single Co adatom on the Mo(110) surface whose outermost layer is one-quarter Au; transition-state theory on RPBE with r²SCAN+rVV10's prefactor (remark: not checked against measurements; functionals disagree on its spin; the added element's arrangement is assumed; the prefactor is assumed, and may be tenfold off); site-exchange rate per path with a top-layer atom, 25 °C 1500 s⁻¹; site-exchange rate per path with a top-layer atom, 100 °C 110000 s⁻¹; site-exchange rate per path with a top-layer atom, 250 °C 1.5e+07 s⁻¹; site-exchange rate per path with a top-layer atom, 400 °C 2.2e+08 s⁻¹
single Co adatom on the Cu(100) surface whose outermost layer is one-quarter Zn; transition-state theory on r²SCAN+rVV10 (remark: not checked against measurements; the added element's arrangement is assumed; the prefactor is assumed, and may be tenfold off); site-exchange rate per path with a top-layer atom, 25 °C 0.18 s⁻¹; site-exchange rate per path with a top-layer atom, 100 °C 84 s⁻¹; site-exchange rate per path with a top-layer atom, 250 °C 95000 s⁻¹; site-exchange rate per path with a top-layer atom, 400 °C 4.7e+06 s⁻¹
one Ti adatom on strained Al(111) (ε$_{xx}$ = ε$_{yy}$ = +1.5%); transition-state theory on RPBE with r²SCAN+rVV10's prefactor (remark: not checked against measurements; the prefactor is assumed, and may be tenfold off); site-exchange rate per path with a top-layer atom, 25 °C 860000 s⁻¹; site-exchange rate per path with a top-layer atom, 100 °C 1.8e+07 s⁻¹; site-exchange rate per path with a top-layer atom, 250 °C 5.7e+08 s⁻¹; site-exchange rate per path with a top-layer atom, 400 °C 3.9e+09 s⁻¹
silicon adatom on iridium (100); transition-state theory on PBEsol with r²SCAN+rVV10's prefactor (remark: the same calculation in r2SCAN+rVV10 missed its lab check on barriers; the prefactor is assumed, and may be tenfold off); site-exchange rate per path with a top-layer atom, 25 °C 1.3e-10 s⁻¹; site-exchange rate per path with a top-layer atom, 100 °C 5e-06 s⁻¹; site-exchange rate per path with a top-layer atom, 250 °C 0.84 s⁻¹; site-exchange rate per path with a top-layer atom, 400 °C 670 s⁻¹
aluminum adatom on rhodium (110); transition-state theory on PBEsol (remark: the same calculation in r2SCAN+rVV10 missed its lab check on barriers; the prefactor is assumed, and may be tenfold off); site-exchange rate per path with a top-layer atom, 25 °C 2.5 s⁻¹; site-exchange rate per path with a top-layer atom, 100 °C 660 s⁻¹; site-exchange rate per path with a top-layer atom, 250 °C 390000 s⁻¹; site-exchange rate per path with a top-layer atom, 400 °C 1.3e+07 s⁻¹
iridium adatom on silver (110); transition-state theory on PBEsol with r²SCAN+rVV10's prefactor (remark: the same calculation in r2SCAN+rVV10 missed its lab check on barriers; the adatom is metastable, as it's lower once it enters or rearranges the surface; functionals disagree on its spin; the prefactor is assumed, and may be tenfold off); site-exchange rate per path with a top-layer atom, 25 °C 1.5e+08 s⁻¹; site-exchange rate per path with a top-layer atom, 100 °C 1.1e+09 s⁻¹; site-exchange rate per path with a top-layer atom, 250 °C 1.1e+10 s⁻¹; site-exchange rate per path with a top-layer atom, 400 °C 4e+10 s⁻¹
a single Fe adatom on Zn(0001); transition-state theory on RPBE with r²SCAN+rVV10's prefactor (remark: the same calculation in r2SCAN+rVV10 missed its lab check on barriers; the prefactor is assumed, and may be tenfold off); site-exchange rate per path with a top-layer atom, 25 °C 8100 s⁻¹; site-exchange rate per path with a top-layer atom, 100 °C 420000 s⁻¹; site-exchange rate per path with a top-layer atom, 250 °C 3.8e+07 s⁻¹; site-exchange rate per path with a top-layer atom, 400 °C 4.6e+08 s⁻¹